DFT results

reaction NbI₅(g) + 9/2 SiH₃CH₃(g) → NbSi₂(s) + 5/2 SiI₂(g) + 27/4 H₂(g) + 9/2 CH₃(g) | ωB97M-V with measured sublimation enthalpies and rev-vdW-DF2's formation energy of the solid (remark: this method missed its lab check) | reaction enthalpy at 298 K 9.66 eV
the reaction 2 WO2Cl2(g) → W(s) + WOCl4(g) + 3/2 O2(g) | ωB97M-V with measured sublimation enthalpies (remark: this method missed its lab check) | reaction enthalpy at 298 K 6.84 eV
reaction Rh(CH2CHCH2)(CO)2(g) + 3 (CH3)2NNH2(g) → Rh(s) + 3 CH3NCH2(g) + 3 HCN(g) + 2 CO(g) + 11/2 H2(g) | ωB97M(2) with measured sublimation enthalpies (remark: the same calculation in ωB97M-V missed its lab check) | reaction enthalpy at 298 K 4.34 eV
reaction 3 Ir(CH2CHCH2)(CO)3(g) + 5 SiH4(g) → Ir3Si5(s) + 3 CH3CHCH2(g) + 9 CO(g) + 17/2 H2(g) | ωB97M-V with measured sublimation enthalpies and rev-vdW-DF2's formation energy of the solid (remark: this method missed its lab check) | reaction enthalpy at 298 K -4.05 eV
reaction Ni(tmeda)Cl2(g) + 5/2 SiH4(g) → NiSi2(s) + tmeda(g) + 1/2 SiCl4(g) + 5 H2(g), tmeda: tetramethylethylenediamine | ωB97M(2) with measured sublimation enthalpies and rev-vdW-DF2's formation energy of the solid (remark: the same calculation in ωB97M-V missed its lab check) | reaction enthalpy at 298 K -1.53 eV
reaction Ru(C6H6)(chd)(g) + 24 O3(g) → Ru(s) + 12 CO2(g) + 7 H2(g) + 24 O2(g), chd: 1,3-cyclohexadiene | ωB97M(2) with measured sublimation enthalpies (remark: the same calculation in ωB97M-V missed its lab check) | reaction enthalpy at 298 K -94.76 eV
reaction MoO2(acac)2(g) + 1/6 O3(g) → Mo(s) + 7/2 CH3CHO(g) + 3 CO(g), acac: acetylacetonate | ωB97M(2) with measured sublimation enthalpies (remark: the same calculation in ωB97M-V missed its lab check) | reaction enthalpy at 298 K 3.24 eV
reaction 3 MoOCl4(g) + SiCl4(g) + 11 H2(g) → Mo3Si(s) + 16 HCl(g) + 3 H2O(g) | CCSD(T) with measured sublimation enthalpies and rev-vdW-DF2's formation energy of the solid | reaction enthalpy at 298 K -1.07 eV
reaction Ir(CH2CHCHCH2)Cp(g) + 18 HCOOH(g) → Ir(s) + 27 CO(g) + 29/2 H2(g) + 9 H2O(g) | ωB97M(2) with measured sublimation enthalpies (remark: the same calculation in ωB97M-V missed its lab check) | reaction enthalpy at 298 K 15.57 eV
reaction RhH(PF3)4(g) + AlI3(g) + H2(g) → RhAl(s) + 4 PF3(g) + 3 HI(g) | CCSD(T) with measured sublimation enthalpies and rev-vdW-DF2's formation energy of the solid | reaction enthalpy at 298 K 2.59 eV
the reaction Ta((CH3)3CN)(N(CH3)2)3(g) + 3/2 [Al(N(CH3)2)3]2(g) → Al3Ta(s) + CH3C(CH2)CH3(g) + 13/2 HN(CH3)2(g) + 9/2 CH3NCH2(g) + 2 HCN(g) + 3/2 H2(g) | ωB97M-V with measured sublimation enthalpies and rev-vdW-DF2's formation energy of the solid (remark: this method missed its lab check) | reaction enthalpy at 298 K 14.46 eV
reaction 3/2 [RhCl3]2(g) + 7 SiH4(g) → Rh3Si4(s) + 3 SiHCl3(g) + 25/2 H2(g) | ωB97M-V with measured sublimation enthalpies and rev-vdW-DF2's formation energy of the solid (remark: this method missed its lab check) | reaction enthalpy at 298 K -20.57 eV
the reaction Ti(CH3CH(CH3)O)4(g) + 3 Al(CH3CH(CH2)CH3)3(g) → Al3Ti(s) + 9 CH3C(CH2)CH3(g) + 4 CH3C(CH3)O(g) + 13/2 H2(g) | ωB97M-V with measured sublimation enthalpies and rev-vdW-DF2's formation energy of the solid (remark: this method missed its lab check) | reaction enthalpy at 298 K 10.70 eV
reaction NiCl2(g) + H2(g) → Ni(s) + 2 HCl(g) | CCSD(T) with measured sublimation enthalpies | reaction enthalpy at 298 K -1.35 eV
net reaction IrH(PF₃)₄(g) + AlH(CH₃)₂(g) = IrAl(s) + 4PF₃(g) + 2CH₄(g) | CCSD(T) with measured sublimation enthalpies and rev-vdW-DF2's formation energy of the solid | reaction enthalpy at 298 K -0.88 eV
reaction [RuCl2(CO)3]2(g) + 5/3 Si3H8(g) → Ru2Si3(s) + 2 SiCl2(g) + 6 CO(g) + 20/3 H2(g) | CCSD(T) with measured sublimation enthalpies and rev-vdW-DF2's formation energy of the solid | reaction enthalpy at 298 K -0.16 eV